XeF$_{2}$ (xenon difluoride) (No. 139) (under 8 GPa pressure) was studied in DFT-LDA, where its lowest optical phonon at the zone centre (negative if imaginary) equals 201.0 cm⁻¹.
Within DFT (r2SCAN), K$_{2}$GeBr$_{4}$ (No. 139) is found to have a lowest optical phonon at the zone centre (negative if imaginary) of -73.14 cm⁻¹.
MgPd$_{2}$Ag (No. 123) was studied in DFT (PBEsol), where its lowest optical phonon at the zone centre (negative if imaginary) equals 113.5 cm⁻¹.
Na4HgP2 (R-3m) (+0.75% uniaxial strain along [0001]) was studied in DFT (PBEsol), where its lowest optical phonon at the zone centre (negative if imaginary) equals 47.66 cm⁻¹.
C$_{5}$H$_{4}$N$_{2}$O$_{3}$S$_{2}$ (No. 2) (under 0.5 GPa pressure) was studied in PET-MAD-S 1.6+D3(BJ) (machine-learned potential) (remark: doubtful: it relaxed to a cell whose proportions differ from the given one's by over 8%), where its lowest optical phonon at the zone centre (negative if imaginary) equals 65.25 cm⁻¹.
V$_{3}$Ge (No. 223) (with the lattice vectors of V$_{3}$Sn) was studied in DFT (PBEsol), where its lowest optical phonon at the zone centre (negative if imaginary) equals 107.6 cm⁻¹.
Within DFT (PBEsol), Li$_{2}$SiF$_{6}$ (lithium hexafluorosilicate) (No. 150) (with the lattice vectors of Li$_{2}$GeF$_{6}$) is found to have a lowest optical phonon at the zone centre (negative if imaginary) of 69.79 cm⁻¹, a mean electronic relative permittivity of 1.954, a long-wavelength refractive index (mean over directions) of 1.398 and a birefringence (extraordinary less ordinary index) of -0.009.
Pt$_{2}$PbGa$_{2}$ (No. 194) was studied in hybrid DFT (HSE06), where its lowest optical phonon at the zone centre (negative if imaginary) equals 47.07 cm⁻¹.
Within WC, BaTiV2O8 (P-3m1) is found to have a lowest optical phonon at the zone centre (negative if imaginary) of -54.27 cm⁻¹.
Within PET-OMat-S (machine-learned potential), TiWRu2Si4 (P2/m) is found to have a lowest optical phonon at the zone centre (negative if imaginary) of 56.89 cm⁻¹.
GdNiO$_{2}$ (No. 166) was studied in MACE-MPA-0 (machine-learned potential), where its lowest optical phonon at the zone centre (negative if imaginary) equals 99.79 cm⁻¹.
Within DFT (r2SCAN), HgZn3S4 (P3m1) (-1% biaxial strain in the (0001) plane) is found to have a lowest optical phonon at the zone centre (negative if imaginary) of 27.75 cm⁻¹.